| Formula | Space group | Theory | Result |
|---|---|---|---|
| ULa₃O₆Cl₃ | No. 176 | r2SCAN | root-mean-square displacement of lanthanum along the c axis at 298 K 0.079 Å; √⟨u_⊥c²⟩ of La at 298 K 0.083 Å; root-mean-square displacement of uranium along the c axis at 298 K 0.056 Å; √⟨u_⊥c²⟩ of U at 298 K 0.075 Å; root-mean-square displacement of oxygen along the c axis at 298 K 0.085 Å; √⟨u_⊥c²⟩ of O at 298 K 0.094 Å |
| Ca2MnRhO6 | P21/m | r2SCAN+U | u_rms(Rh) along a at 298 K 0.054 Å; rms displacement of Rh along the b axis at 298 K 0.050 Å; root-mean-square displacement of rhodium along the c axis at 298 K 0.052 Å; u_rms(O) along a at 298 K 0.077 Å; rms displacement of O along the b axis at 298 K 0.078 Å; root-mean-square displacement of oxygen along the c axis at 298 K 0.080 Å |
| AuAgK₂Te₂ | No. 187 | r2SCAN+rVV10 | root-mean-square displacement of potassium along the c axis at 298 K 0.134 Å; √⟨u_⊥c²⟩ of K at 298 K 0.150 Å; root-mean-square displacement of silver along the c axis at 298 K 0.175 Å; √⟨u_⊥c²⟩ of Ag at 298 K 0.125 Å; root-mean-square displacement of gold along the c axis at 298 K 0.146 Å; √⟨u_⊥c²⟩ of Au at 298 K 0.130 Å |
| rhombohedral barium metatitanate | - | r2SCAN | root-mean-square displacement of barium along the c axis at 298 K 0.070 Å; √⟨u_⊥c²⟩ of Ba at 298 K 0.072 Å; root-mean-square displacement of titanium along the c axis at 298 K 0.058 Å; √⟨u_⊥c²⟩ of Ti at 298 K 0.066 Å; root-mean-square displacement of oxygen along the c axis at 298 K 0.078 Å; √⟨u_⊥c²⟩ of O at 298 K 0.080 Å |
| AlGaMgTe₄ | No. 82 | r2SCAN+rVV10 | root-mean-square displacement of magnesium along the c axis at 298 K 0.140 Å; √⟨u_⊥c²⟩ of Mg at 298 K 0.127 Å; root-mean-square displacement of gallium along the c axis at 298 K 0.116 Å; √⟨u_⊥c²⟩ of Ga at 298 K 0.116 Å; root-mean-square displacement of aluminum along the c axis at 298 K 0.111 Å; √⟨u_⊥c²⟩ of Al at 298 K 0.124 Å |
| CdBaSbF | No. 129 | r2SCAN+rVV10 | root-mean-square displacement of fluorine along the c axis at 298 K 0.125 Å; √⟨u_⊥c²⟩ of F at 298 K 0.116 Å |
| IrMgBiO₆ | No. 163 | r2SCAN | root-mean-square displacement of oxygen along the c axis at 298 K 0.083 Å; √⟨u_⊥c²⟩ of O at 298 K 0.079 Å |
| SnSi₂S₆ | No. 15 | r2SCAN | u_rms(Sn) along a at 298 K 0.100 Å; rms displacement of Sn along the b axis at 298 K 0.111 Å; root-mean-square displacement of tin along the c axis at 298 K 0.120 Å; u_rms(Si) along a at 298 K 0.101 Å; rms displacement of Si along the b axis at 298 K 0.100 Å; root-mean-square displacement of silicon along the c axis at 298 K 0.100 Å |
| Pt(NO3)2 | P21/c | r2SCAN+rVV10 | u_rms(Pt) along a at 298 K 0.109 Å; rms displacement of Pt along the b axis at 298 K 0.090 Å; root-mean-square displacement of platinum along the c axis at 298 K 0.078 Å; u_rms(N) along a at 298 K 0.114 Å; rms displacement of N along the b axis at 298 K 0.101 Å; root-mean-square displacement of nitrogen along the c axis at 298 K 0.091 Å |
| Er₂OS₂ | No. 14 | r2SCAN | u_rms(Er) along a at 298 K 0.075 Å; rms displacement of Er along the b axis at 298 K 0.073 Å; root-mean-square displacement of erbium along the c axis at 298 K 0.074 Å; u_rms(O) along a at 298 K 0.076 Å; rms displacement of O along the b axis at 298 K 0.076 Å; root-mean-square displacement of oxygen along the c axis at 298 K 0.077 Å |
| Cu₂SiSe₃ | No. 9 | r2SCAN | u_rms(Cu) along a at 298 K 0.134 Å; rms displacement of Cu along the b axis at 298 K 0.127 Å; root-mean-square displacement of copper along the c axis at 298 K 0.129 Å; u_rms(Si) along a at 298 K 0.090 Å; rms displacement of Si along the b axis at 298 K 0.091 Å; root-mean-square displacement of silicon along the c axis at 298 K 0.092 Å |
| CdI2-type zirconium(IV) telluride | - | r2SCAN+rVV10 | root-mean-square displacement of zirconium along the c axis at 298 K 0.104 Å; √⟨u_⊥c²⟩ of Zr at 298 K 0.094 Å; root-mean-square displacement of tellurium along the c axis at 298 K 0.092 Å; √⟨u_⊥c²⟩ of Te at 298 K 0.089 Å |
| KHf₂P₃O₁₂ | No. 167 | r2SCAN | root-mean-square displacement of oxygen along the c axis at 298 K 0.115 Å; √⟨u_⊥c²⟩ of O at 298 K 0.118 Å |
| anti-NiAs-type rhodium monoboride | - | r2SCAN | root-mean-square displacement of rhodium along the c axis at 298 K 0.059 Å; √⟨u_⊥c²⟩ of Rh at 298 K 0.056 Å; root-mean-square displacement of boron along the c axis at 298 K 0.086 Å; √⟨u_⊥c²⟩ of B at 298 K 0.069 Å |
| Sr7Zr(BO3)6 | R-3 | r2SCAN | root-mean-square displacement of oxygen along the c axis at 298 K 0.104 Å; √⟨u_⊥c²⟩ of O at 298 K 0.112 Å |
| AlMnBaF₇ | No. 15 | r2SCAN+U | u_rms(Al) along a at 298 K 0.088 Å; rms displacement of Al along the b axis at 298 K 0.082 Å; root-mean-square displacement of aluminum along the c axis at 298 K 0.083 Å; u_rms(F) along a at 298 K 0.124 Å; rms displacement of F along the b axis at 298 K 0.116 Å; root-mean-square displacement of fluorine along the c axis at 298 K 0.118 Å |
| rubidium hexafluoroplatinate(IV) | No. 164 | r2SCAN | root-mean-square displacement of rubidium along the c axis at 298 K 0.141 Å; √⟨u_⊥c²⟩ of Rb at 298 K 0.130 Å; root-mean-square displacement of platinum along the c axis at 298 K 0.113 Å; √⟨u_⊥c²⟩ of Pt at 298 K 0.100 Å; root-mean-square displacement of fluorine along the c axis at 298 K 0.151 Å; √⟨u_⊥c²⟩ of F at 298 K 0.140 Å |
| Sc₃GeSe₂ | No. 71 | r2SCAN | u_rms(Se) along a at 298 K 0.079 Å; rms displacement of Se along the b axis at 298 K 0.075 Å; root-mean-square displacement of selenium along the c axis at 298 K 0.078 Å |
| Mo₂Cs₃Cl₉ | No. 194 | r2SCAN+U+rVV10 | root-mean-square displacement of cesium along the c axis at 298 K 0.166 Å; √⟨u_⊥c²⟩ of Cs at 298 K 0.155 Å; root-mean-square displacement of molybdenum along the c axis at 298 K 0.131 Å; √⟨u_⊥c²⟩ of Mo at 298 K 0.121 Å; root-mean-square displacement of chlorine along the c axis at 298 K 0.155 Å; √⟨u_⊥c²⟩ of Cl at 298 K 0.148 Å |
| MnCr2SnO6 | R3 | r2SCAN+U | root-mean-square displacement of manganese along the c axis at 298 K 0.080 Å; √⟨u_⊥c²⟩ of Mn at 298 K 0.069 Å; root-mean-square displacement of chromium along the c axis at 298 K 0.057 Å; √⟨u_⊥c²⟩ of Cr at 298 K 0.054 Å; root-mean-square displacement of tin along the c axis at 298 K 0.058 Å; √⟨u_⊥c²⟩ of Sn at 298 K 0.054 Å |
| LaMo3(BO3)4 | R32 | r2SCAN+U | root-mean-square displacement of oxygen along the c axis at 298 K 0.117 Å; √⟨u_⊥c²⟩ of O at 298 K 0.094 Å |
| InCs₃O₃ | No. 14 | r2SCAN+rVV10 | u_rms(Cs) along a at 298 K 0.140 Å; rms displacement of Cs along the b axis at 298 K 0.148 Å; root-mean-square displacement of cesium along the c axis at 298 K 0.139 Å; u_rms(In) along a at 298 K 0.113 Å; rms displacement of In along the b axis at 298 K 0.118 Å; root-mean-square displacement of indium along the c axis at 298 K 0.103 Å |
| Cr₃Al₂CuS₈ | No. 160 | r2SCAN | root-mean-square displacement of copper along the c axis at 298 K 0.097 Å; √⟨u_⊥c²⟩ of Cu at 298 K 0.096 Å; root-mean-square displacement of aluminum along the c axis at 298 K 0.078 Å; √⟨u_⊥c²⟩ of Al at 298 K 0.082 Å; root-mean-square displacement of chromium along the c axis at 298 K 0.073 Å; √⟨u_⊥c²⟩ of Cr at 298 K 0.073 Å |
| FeAsO4 | Imma | r2SCAN+U | u_rms(Fe) along a at 298 K 0.077 Å; rms displacement of Fe along the b axis at 298 K 0.068 Å; root-mean-square displacement of iron along the c axis at 298 K 0.075 Å; u_rms(As) along a at 298 K 0.075 Å; rms displacement of As along the b axis at 298 K 0.063 Å; root-mean-square displacement of arsenic along the c axis at 298 K 0.067 Å |